Computed values

rev-vdW-DF2 gives ordered Al₃Te₃.₅Se₀.₅ in Pm (at 2 GPa) a calculated Eg of 0.0 eV.
r2SCAN+D4 gives ordered Zn₀.₇₅Hg₀.₂₅Se in Cm (remark: doubtful: it includes the strain energy of another functional's geometry) a ΔEf of -0.7 eV atom⁻¹.